Compound, Symmetry, Case, Theory, Remark, Top optical phonon [cm-1]
Zr6C2B, P-31m, -, DFT (PBEsol), without LO-TO splitting, 594
Li2BaHfO4, I-42m, constrained to the Li2BaTiO4 lattice, r2SCAN meta-GGA, without LO-TO splitting, 706
ordered Mg0.75Hg0.25O, Pmmm, -, DFT-LDA, without LO-TO splitting, 589
OsOBr2, Immm, -, vdW-DF-cx, without LO-TO splitting, 870
ordered Mg0.5Zn0.5InF3, Fm-3m, -, r2SCAN meta-GGA, without LO-TO splitting, 464
In6P3NSb2, P3m1, -, PET-OMat-S (machine-learned potential), without LO-TO splitting, 476
cubic magnesium dioxide, -, under uniaxial strain of +3% in the [001] direction, DFT (PBEsol), without LO-TO splitting, 895
In5NP2As2, R3m, 4 GPa, r2SCAN meta-GGA, without LO-TO splitting, 531